Simulation summary

r2SCAN with a full core hole predicts that an O atom (neighbours Ga at 1.83 Å (which has 4 O), Ga at 1.87 Å (3 O), Zn at 1.90 Å (4 O); 3.48 Å from the defect) at an O vacancy (charge 0; the missing O was bonded to 3 In and 1 Ga; nearest metals In at 1.5 Å, Ga at 1.8 Å, In at 2.6 Å, In at 2.7 Å and Ga at 3.2 Å) in low-density a-InGaZnO4 model with ρ = 5.53 g·cm⁻³ (broadening width 1 eV, energies corrected to reproduce the experimental peak in ZnO) (remark: not checked against measurements; a learned potential made the glass; includes a lasting rearrangement of the glass) has a peak cross-section of the O K-edge absorption (1st of 3 peaks) of 1.05 Mb, a peak cross-section of the O K-edge absorption (2nd of 3 peaks) of 1.08 Mb and a peak cross-section of the O K-edge absorption (3rd of 3 peaks) of 0.44 Mb.